Computed values

TiGeO4 (P63mc) was studied in PET-MAD-S 1.6 (machine-learned potential) (remark: doubtful: the cell and its end members may not have kept one structure), where its formation energy referenced to the P63/mmc phases of TiO2 and GeO2 equals -55.64 meV atom⁻¹.
Within LDA, Ti3GeO8 (P3m1) (remark: doubtful: the cell and its end members may not have kept one structure) is found to have a formation energy referenced to the P63/mmc phases of TiO2 and GeO2 of -25.07 meV atom⁻¹.